First-principles data

compound; space group; system; functional; average cell edge a reduced to the host unit cell [Å]
Cu (copper); Fm-3m; ordered In-for-Cu substitution (1 per 16 Cu sites), charge-neutral Cu15In supercell (Im-3m); r²SCAN; 3.636